DFT results

With r2SCAN+SOC, we obtain for Rb2MgFeH6 (P-3m1) a spin splitting of the valence band of 0.00 meV, a spin-splitting coefficient α_VB of 0.00 eV Å, a CB spin splitting of 0.00 meV and a conduction-band spin-splitting coefficient α of 0.00 eV Å. Calculations on B2BaF2O6Zn3 (P-3) with r2SCAN+SOC yield a spin splitting of the valence band of 0.00 meV, a spin-splitting coefficient α_VB of 0.00 eV Å, a CB spin splitting of 0.00 meV and a conduction-band spin-splitting coefficient α of 0.00 eV Å.